Calculated properties

Compound; Space group; Theory; Result
Ba3Ga2(HPO3)6; R-3, no. 148; DFT (r2SCAN); "m*_DOS (electrons) 0.80 m0; electron effective density of states (Nc) at 300 K 1.8e+19 cm^-3; energy separation to the next conduction band 0.59 eV; valence-band hole effective mass 4.8 m0; hole DOS effective mass 3.8 m0; hole effective density of states (Nv) at 300 K 1.9e+20 cm^-3"
AcRhRuO6; P312, no. 149; DFT (r2SCAN); density of states at the Fermi energy including spin-orbit interaction 0.15 per eV per atom
V2WFe; P4/mmm, no. 123; DFT (r2SCAN); "ε1 at 633 nm 1.2; ε″(633 nm) 33"
MgV5Ru6; Immm, no. 71; DFT (r2SCAN); "ħω_p 3.73 eV; r.m.s. Fermi speed 3.09 ×10⁵ m/s; bulk resistivity × electron mean free path 12.3 ×10⁻¹⁶ Ω m²; min. plasma freq. 3.58 eV; highest plasma frequency ωp in any direction 3.93 eV; product of resistivity and electron mean free path along the most favourable axis 11.0 ×10⁻¹⁶ Ω m²"